PBEsol ΔSCF on r²SCAN+rVV10 geometries run on Si(111), with one Cl on each top Si atom, Ru atom (in O2Ru; bonded to 2 O, and to Cl of the surface) of reacted RuO4 (split into ClO2Ru (with Cl from the slab, on Si) and 2 × O (on Si)), coverage 0.87 per nm² (remark: not checked against measurements; other products may be lower; less sure, as electrons probably drifted into a level that the hole pulls down; less sure for a transition metal in a compound) finished: E_B(Ru 3d5/2) − E_B(Ru 3d5/2 of Ru bonded to 4 O in gas-phase RuO₄) = -7.59 eV
PBEsol ΔSCF on r²SCAN+rVV10 geometries run on clean β-Si₃N₄(0001) slab, Ru atom (bonded to 7 C, and to N and Si of the surface) of intact adsorbed RuCp2, coverage 0.67 per nm² (remark: not checked against measurements; the surface is metastable, as it has a lower form; partly dissociated, with a bond stretched by over 18%; less sure, as electrons probably drifted into a level that the hole pulls down; less sure for a transition metal in a compound) finished: core-level Ru 3d5/2 binding-energy shift (relative to Ru bonded to 10 C in gaseous RuCp2) = 0.73 eV
RPBE ΔSCF on r²SCAN+rVV10 geometries run on clean (110)-oriented RuAl surface, surface Ru atom (bonded to 6 Al and 4 Ru, and to N of the adsorbate; 0.1 Å above the adsorbate-free surface's top heavy atom) beside intact adsorbed EtNH2, coverage 1.00 per nm² (remark: its lab check passed, but had no case like this) finished: Ru 3d5/2 chemical shift referenced to the substrate's own Ru 3d5/2 line = 0.18 eV
r²SCAN ΔSCF on r²SCAN+rVV10 geometries run on clean monoclinic HfO₂(001) slab, Ru atom (bonded to 4 O, and to O of the surface) of intact adsorbed RuO4, coverage 0.95 per nm² (remark: not checked against measurements; the surface is metastable, as it has a lower form; a bond of the surface opens; less sure, as electrons probably drifted into a level that the hole pulls down; less sure for a transition metal in a compound) finished: E_B(Ru 3d5/2) − E_B(Ru 3d5/2 of Ru bonded to 4 O in gas-phase RuO₄) = -4.31 eV, Ru 3d5/2 final-state shift (screening part only) vs. Ru bonded to 4 O in RuO₄(g) = -2.37 eV
PBEsol ΔSCF on r²SCAN+rVV10 geometries run on dried amorphous SiO2, with strained, exposed Si and 1.4 free OH per nm², Ru atom (bonded to H and 10 C) of intact adsorbed (benzene)(1,3-cyclohexadiene)ruthenium, coverage 0.69 per nm² (remark: not checked against measurements; one small patch, and a learned potential made the glass; the surface is metastable, as it has a lower form; less sure for a transition metal in a compound) finished: core-level Ru 3d5/2 binding-energy shift (relative to Ru bonded to 10 C in gaseous Ru(C6H6)(chd)) = 2.31 eV
r²SCAN ΔSCF on r²SCAN+rVV10 geometries run on chlorinated rutile TiO2(110), with 2.6 terminal Cl and 2.6 bridging Cl per nm², Ru atom (bonded to 4 O) of intact adsorbed RuO4, coverage 0.87 per nm² (remark: not checked against measurements; less sure, as electrons probably drifted into a level that the hole pulls down; less sure for a transition metal in a compound) finished: E_B(Ru 3d5/2) − E_B(Ru 3d5/2 of Ru bonded to 4 O in gas-phase RuO₄) = -2.16 eV, Ru 3d5/2 final-state shift (screening part only) vs. Ru bonded to 4 O in RuO₄(g) = -3.28 eV
HSE06 ΔSCF on r²SCAN+rVV10 geometries run on clean (110)-oriented In₀.₅Ga₀.₅As surface, Ru atom (bonded to 4 O, and to As of the surface) of intact adsorbed RuO4, coverage 0.69 per nm² (remark: not checked against measurements; the alloy is an ordered stand-in; a bond of the surface opens; less sure, as electrons probably drifted into a level that the hole pulls down; less sure for a transition metal in a compound) finished: E_B(Ru 3d5/2) − E_B(Ru 3d5/2 of Ru bonded to 4 O in gas-phase RuO₄) = -7.28 eV
HSE06 ΔSCF on r²SCAN+rVV10 geometries run on bare Ge(100), with buckled dimers (p(2×2)), Ru atom (bonded to 7 C, and to 3 Ge of the surface) of intact adsorbed Ru(EtCp)2, coverage 0.78 per nm² (remark: not checked against measurements; partly dissociated, with a bond stretched by over 18%; less sure for a transition metal in a compound) finished: core-level Ru 3d5/2 binding-energy shift (relative to Ru bonded to 10 C in gaseous Ru(EtCp)2) = -0.33 eV